Simulation summary

Fe2AsI8 in Cm by r2SCAN+U+rVV10 -> net magnetic moment μ 0.00 μB/atom
MoCsF6 in Immm by r2SCAN+U -> net magnetic moment μ 0.12 μB/atom
CuFe4Nb in F-43m by DFT (r2SCAN) -> net magnetic moment μ 1.27 μB/atom
Mn3Ba8N8 in C2/m by DFT (r2SCAN) -> net magnetic moment μ 0.02 μB/atom